Compound & Case & Method & Remark & Result \\
\hline
Zr-O bond scission in Zr(OSiH₃)₂(OH)-OSiH₃ (Zr silicate cluster model) by H₂O₂ in water without O-O bond cleavage & pathway with the entering group first bound to the metal, at 1 M etchant with 3 more explicit waters & ωB97M-V/C-PCM//B3LYP-D4 & this method missed its lab check; includes the metal's uptake of water; the metal may hold too few waters; forms with a further bridge, which can be much lower, were left out & ΔG of INT3 vs. separated reactants (bond intact, new ligand other than H2O on the metal, 25 °C) -28.5 kJ/mol; ΔG(isolated reactants → Zr–O cleavage TS4) at 25 °C 11.4 kJ/mol; ΔGPC relative to isolated reactants (T = 25 °C) -16.4 kJ/mol \\
acid hydrolysis of the Si–N bond of Si(NH₂)₂-NH in the Si(NH₂)₂NH(SiH₂NH)₃ ring (silicon nitride cluster model) with H₃O⁺ in aqueous solution & 3 added explicit waters, c(etchant) = 1 mol/L, along the associative path & PBE0-D3(BJ)/SMD//B3LYP-D4 & this method missed its lab check & G(INT3, adduct) − G(separated reactants) at 25 °C -40.5 kJ/mol; Gibbs free energy of the fourth intermediate (adduct) relative to the separated reactants at 25 °C -39.8 kJ/mol; ΔG(isolated reactants → Si–N cleavage TS4) at 25 °C -29.0 kJ/mol; ΔGPC relative to isolated reactants (T = 25 °C) -104.4 kJ/mol \\
H₃PO₄-assisted attack of water on SiF₃-OTi(OH)₃ (a cluster representing titanium silicate) that breaks the Si–O bond in aqueous solution & 3 added explicit waters, c(etchant) = 1 mol/L, along the associative path & r2SCAN-D4/SMD//B3LYP-D4 & this method missed its lab check; includes the metal's uptake of water; the metal may hold too few waters; forms with a further bridge, which can be much lower, were left out & G(INT3, adduct) − G(separated reactants) at 25 °C -2.7 kJ/mol; relative Gibbs free energy of transition state 4 at 25 °C (Si–O bond cleavage and H transfer, separated reactants = 0) 33.5 kJ/mol; ΔGPC relative to isolated reactants (T = 25 °C) 6.7 kJ/mol \\
the aqueous cleavage of the Si-N bond of Si(NHSiH3)(NH2)2-NHSiH3 (a cluster model of silicon nitride) by HF2⁻ with NH4⁺ & 3 further explicit waters, etchant at 1 mol/L, its parts already together, associative path & PBE0-D3(BJ)/SMD//B3LYP-D4 & this method missed its lab check & G(INT3, adduct) − G(separated reactants) at 25 °C -41.7 kJ/mol; Gibbs free energy of the fourth intermediate (adduct) relative to the separated reactants at 25 °C -12.2 kJ/mol; free energy ΔG at 25 °C of transition state 5 (transfer of hydrogen) relative to the free reactants -7.0 kJ/mol; G(fifth intermediate, adduct) − G(separated reactants) at 25 °C -3.9 kJ/mol; ΔG(isolated reactants → TS6) at 25 °C with the Si-N bond breaking in TS6 4.7 kJ/mol; ΔGPC relative to isolated reactants (T = 25 °C) -48.7 kJ/mol \\
the aqueous cleavage of the Si-O bond of Si(NH2)2(OH)-OSiH3 (a cluster model of silicon oxynitride) by water (helped by NH3) & 3 further explicit waters, etchant at 1 mol/L, associative path & LC-ωPBE-D3(BJ)/SMD//B3LYP-D4 & this method missed its lab check & G(INT3, adduct) − G(separated reactants) at 25 °C -9.9 kJ/mol; ΔG(TS4) vs. separated reactants (2 H transfers, 25 °C) 26.5 kJ/mol; Gibbs free energy of the fourth intermediate (adduct) relative to the separated reactants at 25 °C 11.8 kJ/mol; Gibbs energy of the fifth transition state relative to the separated reactants (Si-O forms, 25 °C) 58.2 kJ/mol; G(fifth intermediate, adduct) − G(separated reactants) at 25 °C -17.5 kJ/mol; ΔG(isolated reactants → TS6) at 25 °C with the Si-O bond breaking in TS6 49.1 kJ/mol \\